DFT results

1. Mg3ZnY2Si4 [Fmmm]: LDA electronic density of states near the Fermi level (within about 0.4 eV) 0.304 states/eV per atom
2. RuGe [Pnma]: OFR2 electronic density of states near the Fermi level (within about 0.4 eV) 0.787 states/eV per atom
3. Mn2FeCoNi8 [Fmmm]: MS-PBEl (remark: not the ground state) electronic density of states near the Fermi level (within about 0.4 eV) 0.789 states/eV per atom, spin polarization near EF -41.05 %, maximum local spin moment 3.532 μ_B
4. Ag4O3 [I41/amd], on the lattice of Cu4O3: HSE06 electronic density of states near the Fermi level (within about 0.4 eV) 0.316 states/eV per atom
5. Y2Ni8SnGe [Immm]: PBEsol electronic density of states near the Fermi level (within about 0.4 eV) 0.737 states/eV per atom, Hill shear modulus 68.58 GPa, VRH Young's modulus 179.6 GPa, maximum zone-centre vibrational frequency of the computational cell 324.0 cm-1, energy relative to the composition-weighted average of YNi4Sn and YNi4Ge in their Cmmm forms 6.821 meV/atom, Poisson's ratio (Voigt–Reuss–Hill average) 0.309
6. La2MnCo3Ge4 [C222]: PBEsol (remark: doubtful) electronic density of states near the Fermi level (within about 0.4 eV) 0.759 states/eV per atom, spin polarization near EF -14.20 %, Hill shear modulus 61.88 GPa, VRH Young's modulus 157.0 GPa, maximum zone-centre vibrational frequency of the computational cell 299.6 cm-1, maximum local spin moment 1.796 μ_B
7. V4Si3GeS4 [I-42m]: rVV10 electronic density of states near the Fermi level (within about 0.4 eV) 0.722 states/eV per atom, Hill shear modulus 70.69 GPa, VRH Young's modulus 179.9 GPa, C11 263.2 GPa, C12 69.04 GPa, C13 75.29 GPa
8. HfZrSn2Te8 [I-4m2]: GAM electronic density of states near the Fermi level (within about 0.4 eV) 0.492 states/eV per atom
9. Ti3MoCuNi [I4/mmm]: MS-B86bl electronic density of states near the Fermi level (within about 0.4 eV) 1.063 states/eV per atom
10. AlB2-type ScB2 [P6/mmm]: r2SCAN+D3(BJ)-ATM electronic density of states near the Fermi level (within about 0.4 eV) 0.271 states/eV per atom, directionally averaged bare plasma frequency 5.597 eV, intraband plasma frequency ωp (E ∥ ab) 5.729 eV, bare c-axis plasma frequency ωp,c 5.324 eV, orientationally averaged ρλ figure of merit 10.55 10⁻¹⁶ Ω m², basal-plane ρλ 9.911 10⁻¹⁶ Ω m²
11. Ti3Al [Fmmm]: PBEsol electronic density of states near the Fermi level (within about 0.4 eV) 1.080 states/eV per atom
12. Zr2HfNbSe8 [C2/m], -1% biaxial strain in the (100) plane: rVV10 electronic density of states near the Fermi level (within about 0.4 eV) 0.366 states/eV per atom, E(ε) − E(0) 1.369 meV/atom, direction-averaged in-plane stress σip (positive for tension) -0.896 GPa
13. Ca2IrGaN [P4/mmm]: LDA electronic density of states near the Fermi level (within about 0.4 eV) 0.446 states/eV per atom
14. Ca3Pb6BiSb2 [C2/m]: HISS electronic density of states near the Fermi level (within about 0.4 eV) 0.425 states/eV per atom
15. ScAl3 [R-3m]: WC electronic density of states near the Fermi level (within about 0.4 eV) 0.341 states/eV per atom
16. GdIr2Si2 [I4/mmm], biaxially strained by -2% in the (001) plane: PBEsol electronic density of states near the Fermi level (within about 0.4 eV) 0.363 states/eV per atom, maximum zone-centre vibrational frequency of the computational cell 482.3 cm-1, maximum local spin moment 7.029 μ_B, E(ε) − E(0) 17.11 meV/atom, direction-averaged in-plane stress σip (positive for tension) -8.557 GPa